First-principles data

PdNi7 [C2/m]
functional: PBEsol
average of the 12 shortest interatomic distances from the Pd site: 2.509 Å